amorphous HfO2 on amorphous SiO2, Hf atom (bonded to 1 H at 1.97 Å, 5 O at 1.98 to 2.36 Å and 1 Si at 2.79 Å; bonded to the added H; 1.3 Å into the amorphous HfO2 from the interface) at an O vacancy with added H (charge -1; 1.6 Å into the amorphous HfO2 from the interface) in a stack
functional: r2SCAN ΔSCF on HSE06 geometries
remark: atoms' shifts narrowly missed their lab check; one small model of the interface; includes a wider rearrangement of the stack; atoms move off their sites; the frozen core made Hf's shifts 21% too large in test molecules
ΔEB(Hf 4f) relative to the same atom in the defect-free system: -0.73 eV

the gas-phase protolysis Sc(N(CH3)2)3 + N2H4 → Sc(N(CH3)2)2(NH2NH) + HN(CH3)2
functional: r2SCAN-D4//ωB97X-D3(BJ)
remark: the same calculation in ωB97M-V missed its lab check on activation energies; the saddle lies below the separated products
298 K activation enthalpy for the singlet channel measured from the separated-reactant asymptote: -87.1 kJ mol⁻¹

Ga-Zn-O in the amorphous phase (Ga:Zn at. ratio 2:1), Ga atom (bonded to 5 O at 1.84 to 2.24 Å), quenched structure 5, no defects
functional: r2SCAN with semicore states
remark: such values missed their lab check; a learned potential made the glass
C_Q(⁷¹Ga): 19.8 MHz

ordered Hf0.5Zr0.5O2 (space group #7), tantalum substituting for hafnium paired with scandium substituting for hafnium, polar orthorhombic phase, Hf and Zr in alternate (001) planes, charge -1, spin 1/2, about C1 symmetry, nucleus: O with 1 Ta at 2.05 Å, 1 Zr at 2.13 Å and 1 Hf at 2.15 Å, 2.05 Å from the atom with the most spin
functional: PBEsol on HSE06 geometries
¹⁷O isotropic hyperfine coupling constant: 4.16 MHz
A_dip(¹⁷O) (A∥ = A_iso + 2A_dip): -2.57 MHz
¹⁷O quadrupolar coupling constant CQ: 2.22 MHz
atomic spin population (Voronoi partitioning): 0.036 electrons

silicon-I, interstitial calcium atom, charge 0, spin 1, about C3v symmetry, nucleus: Si with 4 Si at 2.35 to 2.36 Å, 5.99 Å from the atom with the most spin, mean of 3 alike
functional: HSE06
remark: probably depends on the cell's size; rough, as it's sensitive to the k-mesh; the isotropic part lacks core polarization
²⁹Si isotropic hf coupling (Axx + Ayy + Azz)/3: -12.6 MHz
²⁹Si dipolar hyperfine coupling T (A∥ = a_iso + 2T): -0.11 MHz

amorphous In-Ga-Zn oxide (In:Ga:Zn = 3:1:1), In atom (bonded to 6 O; 3.81 Å from the defect) at interstitial H (charge -1; as H on metal; nearest metals Zn at 1.7 Å, In at 1.8 Å, Zn at 2.8 Å, Ga at 3.1 Å and In at 3.2 Å)
functional: HSE06 on r2SCAN geometries
remark: such values missed their lab check, which had only other elements; a learned potential made the glass; usually not the lowest form at this charge
¹¹⁵In NQCC (C_Q): 271 MHz

amorphous multicomponent oxide with In, Ga and Zn cations in a mole ratio of 2:1:2, O atom (bonded to 2 In and 2 Zn; 2.83 Å from the defect) at an O vacancy holding one H (charge +1; as H on metal; the missing O was bonded to 2 Ga and 1 Zn; nearest metals Ga at 1.7 Å, Zn at 2.1 Å, Ga at 2.8 Å, Zn at 2.9 Å and In at 3.4 Å)
functional: LAK on r2SCAN geometries
remark: such values missed their lab check; a learned potential made the glass; includes a lasting rearrangement of the glass
oxygen-17 quadrupolar coupling C_Q: -1.95 MHz

As substituting for Si at the coincidence interface of Si-terminated NiSi2(111) with O-terminated α-quartz SiO2(0001), substituting for Si 2.2 Å from the interface plane, one solute atom per 0.88 nm², matched at 7:4 surface cells, rotated by 19.1°, SiO2 strained by 2.4% and 2.4%
functional: r2SCAN
remark: not checked against measurements; an idealized interface, with no sites tried inside the SiO2; the partner has distorted
E_seg relative to a substitutional site in bulk NiSi2 (negative if bound): -0.78 eV

amorphous multicomponent oxide with In, Ga and Zn cations in a mole ratio of 10:1:1, In atom (bonded to 4 O; to 5 O without the defect; 2.55 Å from the defect) at an O vacancy (charge +2; the missing O was bonded to 4 In; nearest metals In at 2.1 Å, In at 2.2 Å, In at 2.5 Å, In at 2.6 Å and Zn at 3.4 Å)
functional: r2SCAN
remark: such values missed their lab check, which had only other elements; a learned potential made the glass
¹¹⁵In NQCC (C_Q): 138 MHz
quadrupolar asymmetry: 0.82

beta-Ga2O3 (space group C2/m), Ca on Ga's site next to Fe on Ga's site, charge +1, spin 3/2, on the Ga site with 6 O at a mean 2.00 Å and the Ga site with 6 O at a mean 2.00 Å, about C1 symmetry, nucleus: Fe with 6 O at 1.74 to 1.96 Å, part of the defect and with the most spin
functional: DD-PBE0 on HSE06 geometries
remark: transition-metal guests' couplings missed their lab check; the ground state is unsure; the orbital term is left out, and may be large
isotropic ⁵⁷Fe hyperfine coupling constant A_iso: -14.8 MHz
⁵⁷Fe dipolar hyperfine parameter A_dip (A∥ = A_iso + 2A_dip): -0.71 MHz

amorphous multicomponent oxide with In, Ga and Zn cations in a mole ratio of 1:1:4, O atom (bonded to 1 Ga and 3 Zn; to 2 Ga and 2 Zn without the defect; 2.33 Å from the defect) at an O vacancy (charge +2; the missing O was bonded to 4 Zn; nearest metals Zn at 1.9 Å, Zn at 2.0 Å, Zn at 2.2 Å, Zn at 2.5 Å and Zn at 3.4 Å)
functional: HSE06 on r2SCAN geometries
remark: such values missed their lab check; a learned potential made the glass; includes a lasting rearrangement of the glass
oxygen-17 quadrupolar coupling C_Q: -4.03 MHz

Ga-Zn-O in the amorphous phase (Ga:Zn at. ratio 1:5), Ga atom (bonded to 4 O; 3.88 Å from the defect) at interstitial H (charge -1; as a hydroxyl; nearest metals Zn at 2.3 Å, Zn at 2.5 Å, Zn at 2.8 Å, Zn at 3.0 Å and Zn at 3.4 Å)
functional: HSE06 on r2SCAN geometries
remark: such values missed their lab check; a learned potential made the glass; metals trap two of the electrons, and in HSE06 such forms are almost never as stable as charge +1; includes a lasting rearrangement of the glass
C_Q(⁷¹Ga): -6.6 MHz

amorphous multicomponent oxide with In, Ga and Zn cations in a mole ratio of 3:2:1, Zn atom (bonded to 4 O; 3.06 Å from the defect) at an O vacancy (charge 0; the missing O was bonded to 1 In, 2 Ga and 1 Zn; nearest metals In at 1.6 Å, Ga at 1.6 Å, Ga at 2.7 Å, Zn at 3.1 Å and Ga at 3.2 Å)
functional: r2SCAN
remark: such values missed their lab check; a learned potential made the glass; the structure isn't a minimum in HSE06
⁶⁷Zn quadrupolar coupling constant C_Q: 38.3 MHz
quadrupolar asymmetry: 0.44

Ge3≡Ge• dangling bond near the GeO2/Ge(001) interface, 0.9 Å into the Ge from interface 1, total charge 0, reaction: Ge• + HCl → Ge-Cl + H
functional: r2SCAN
remark: one path at one site in one model; an end point may not be fully relaxed; may include a change elsewhere in the stack; only H's modes are counted; not checked against measurements
ΔZPE of the forward barrier for H: -0.177 eV
ZPE correction to Ea,fwd with D in place of H: -0.125 eV
zero-point shift of the backward barrier, protium: -0.004 eV
zero-point energy correction to the reverse barrier for deuterium: -0.003 eV
change in reaction energy due to zero-point energy, for hydrogen: -0.173 eV
zero-point energy contribution to ΔE of reaction, with deuterium: -0.123 eV

CH3C(CH)CH2* dissociating to CH3CCH2* + CH* on Al/Cu-terminated η2 CuAl(001) in the b < c < a axis convention
functional: RPBE//rev-vdW-DF2
remark: not checked against measurements
ΔE of reaction with adsorbates at infinite separation: 0.92 eV

reaction Ti(CH3CH(CH3)O)4* → Ti(CH3CH(CH3)O)3* + CH3CH(CH3)O* on Si-terminated C54-TiSi2(111) precovered with 8.8 Si per nm², simulation cell of 1.82 nm² in the surface plane
functional: RPBE//rev-vdW-DF2
remark: the search may have missed a lower arrangement of the layer; the path may rise further; only an estimate, as no saddle converged; the reactant is unbound in this method, so this means little
reaction barrier measured from the adsorbed reactant: 0.21 eV

reaction Ni(tmeda)Cl2* → NiCl2* + tmeda* on Al/Ni-terminated NiAl(110) precovered with 3.0 CH3CH(CH2)CH3 per nm², 1.64 nm² cell, tmeda: tetramethylethylenediamine
functional: harmonic transition-state theory on RPBE//rev-vdW-DF2
remark: the path may rise further; only an estimate, as no saddle converged; may be too fast, as any rise to the separated fragments isn't counted; may be bound too weakly, as this method favours another spin; the reactant is unbound in this method, so this means little
log₁₀ of the forward rate constant kf (s⁻¹) at 200 °C: -1.4
log₁₀ of the forward rate constant kf (s⁻¹) at 300 °C: 1.0
log₁₀ of the forward rate constant kf (s⁻¹) at 400 °C: 2.6

single interstitial Pt atom in a-TaC, optimized from starting points in the largest free-volume pockets, avg. over sites
functional: RPBE on r2SCAN geometries
remark: not checked against measurements; a learned potential made the glass; the glass settled further at some sites
solution energy with respect to elemental bulk Pt: -0.50 eV

Ge(100)-(2×1), with one H on each dimer atom, reaction Ge-H* + AlMe3 → Ge-Me* + AlHMe2 (ligand's swap with surface hydrogen), 1.28 nm² cell
functional: ωB97M-V//r2SCAN+rVV10
remark: not checked against measurements
Ea from the adsorbed state: 1.25 eV
apparent barrier referenced to separated reactants: 0.63 eV
reverse barrier height with respect to the products in their adsorbed state: 1.14 eV
overall energy barrier including desorption (largest rise from any state to a later one): 1.25 eV

single C atom adsorbed on Mo(100)
functional: PBEsol
remark: not checked against measurements; probably depends on the cell's size
E_ads (vs. isolated atom, negative = bound): -9.784 eV

Al3Hf (space group #139), free-standing (101) nanofilm (thickness 0.45 nm), tI8 D0₂₂ lattice, 5-layer slab cut 0.90 Å above the next Al layer, Al termination top and bottom, at 300 K, current parallel to [1-1-1]
functional: PBEsol + non-self-consistent spin-orbit coupling on rescaled r2SCAN geometries
remark: not checked against measurements
Sharvin conductance per unit width: 4.24 G₀/nm
area-normalized ballistic conductance: 0.734 ×10¹⁵ S/m²
conductance per unit cross section relative to bulk in the ballistic limit: 1.53
bulk-normalized conductivity (CRTA, same τ as bulk): 1.27

abstraction reaction Ga(C2H5)3 + CH3 → Ga(C2H4)(C2H5)2 + CH4 in the gas phase
functional: ωB97M-V//ωB97X-D3(BJ)
ΔHr(T = 298 K): -66.6 kJ mol⁻¹
free enthalpy of reaction ΔrG at 100 °C and 1 bar: -62.8 kJ mol⁻¹
free enthalpy of reaction ΔrG at 200 °C and 1 bar: -62.2 kJ mol⁻¹
free enthalpy of reaction ΔrG at 300 °C and 1 bar: -61.7 kJ mol⁻¹
free enthalpy of reaction ΔrG at 400 °C and 1 bar: -61.2 kJ mol⁻¹

hexagonal boron nitride, antisite boron on the nitrogen sublattice paired with aluminum substituting for boron, at the measured lattice, charge +3, spin 1/2, about Cs symmetry, nucleus: Al with 3 N at 1.98 to 1.99 Å and 1 B at 2.13 Å, part of the defect, 2.13 Å from the atom with the most spin
functional: PBEsol on HSE06 geometries
remark: the isotropic part lacks core polarization
isotropic ²⁷Al HFCC: 205 MHz
axial part b of the aluminum-27 hyperfine interaction (A∥ = A_iso + 2b): 6.13 MHz

N on O's site near the interface of SiO2 on Si(001), 0.5 Å into the amorphous SiO2 from interface 2, at a site bonded to 2 Si, Fermi level at the VBM of Si, against N2 molecules and O2 molecules
functional: HSE06
remark: one site in one model; not checked against measurements
formation energy of the defect with charge q = 0: 4.54 eV
formation energy of the defect with charge q = -1: 4.65 eV

zinc-blende ZnTe, Zn vacancy, -2 charge state, excluding phonon scattering by free carriers
functional: r2SCAN + T-matrix and Boltzmann transport
remark: this method missed its lab check on dopants that give free carriers; the defect's scattering is probably a little low; a lower structure may have been missed; this charge state may not be the stable one
phononic thermal conductivity at room temperature with 1 × 10¹⁷ defects per cubic centimeter: 18.1 W/m·K
κph (T = 300 K, n_def = 1 × 10¹⁸ cm⁻³): 17.9 W/m·K
κph (T = 300 K, n_def = 1 × 10¹⁹ cm⁻³): 16.3 W/m·K
lattice heat conductivity for 1 × 10²⁰ defects per cubic centimetre at room temperature: 10.2 W/m·K
κph (T = 300 K, n_def = 1 × 10²¹ cm⁻³): 3.61 W/m·K

α-Al2O3 (0001) (hydroxylated, bridging OH: 15.3 nm⁻²), O atom (bonded to C and Ti; accepting 2 H bonds from O; one of 4 alike) of intact adsorbed Ti(OMe)4, coverage 0.73 × 10¹⁴ cm⁻²
functional: PBEsol ΔSCF on r2SCAN+rVV10 geometries
remark: its lab check passed, but had no case like this
O 1s core-level binding energy (CLBE, from the surface's pre-adsorption vacuum level, aligned to one measured peak): 536.17 eV
O 1s binding energy shift relative to the substrate peak: 1.83 eV

Be_Ru in a-Ru72B28, mean across local environments, one per site
functional: PBEsol on r2SCAN geometries
remark: the same calculation in r2SCAN missed its lab check; a learned potential made the glass; sites were chosen for an easy hop of the host's atom
relative activation energy for vacancy hopping vs Ru (barrier difference less binding): -0.12 eV

near-interface V_As plus Cl for Al2O3 on As-terminated In0.5Ga0.5As(001), 1.1 Å beneath the top (001) surface of In0.5Ga0.5As, As-terminated, in contact with Al2O3, interface 1
functional: TASK
remark: one site in one model; includes a wider rearrangement of the stack; its depth differs with its charge; the same calculation in HSE06 missed its lab check
ε(+2/0) − E_VBM, In0.5Ga0.5As: 0.56 eV

H loss from adsorbed SiH2Cl2 to give SiHCl2* and H* on the Co/Si termination of CoSi(100) after preadsorption of 3.4 CH2CHCH2/nm², simulation cell of 1.17 nm² in the surface plane
functional: RPBE//rev-vdW-DF2
remark: not checked against measurements; the layer rearranges into a higher form than its reference, and a lower one may exist; an adsorbed state may be short-lived; it may split as it lands
ΔE of reaction with adsorbates at infinite separation: 0.07 eV

β-Si3N4(0001) with surface group densities of 6.0 nm⁻² for NH2 and 6.0 nm⁻² for NH, etch step (*N)2(*NH)SiCl + HF(g) + H2O(g) → (*N)2SiClF···*NH2 + H2O(g) (HF adding across the Si-N back bond (to *NH), with H2O as the proton's relay), periodic slab with a lateral area of 1.50 nm²
functional: r2SCAN+rVV10
remark: not checked against measurements; includes a rearrangement after desorption; other bonds change too
desorption energy of the gas-phase product: -1.07 eV

Ge-Ge bond oxidation by HO2⁻ in water (Ge cluster model Ge(GeH3)(OH)F-GeH3), stepwise oxidation mechanism, 3 additional explicit waters, etchant concentration 1 mol/L
functional: PBE0-D3(BJ)/SMD//B3LYP-D4
remark: this method missed its lab check
Gibbs free energy of association of the separated reactants into the reactant complex at 25 °C: -4.7 kJ mol⁻¹
ΔG‡(TS1) vs. separated reactants (Ge–O formation, 25 °C): 19.5 kJ mol⁻¹
G(adduct intermediate) − G(separated reactants) at 25 °C: -8.7 kJ mol⁻¹
Gibbs free energy change from the free reactants to the second transition state (Ge–O bond forms as the Ge–Ge and O–O bonds break) at 25 °C: 46.5 kJ mol⁻¹
relative free energy of the product complex (PC) at 25 °C, with the sum of the isolated reactants set to zero: -369.7 kJ mol⁻¹

Si–O bond cleavage of Si(CH3)3–OSi(OH)3 by H3PO4 together with H3O⁺ in aqueous solution (cluster model of a silylated oxide or low-k dielectric film), reactants plus 3 explicit H2O, preformed etchant complex conc. 1 M, direct non-adduct route
functional: ωB97M-V/SMD//B3LYP-D4
remark: this method missed its lab check
log10 of the Eyring rate constant per bond (s⁻¹) at 25 °C and 1 M preassociated etchant: -4.8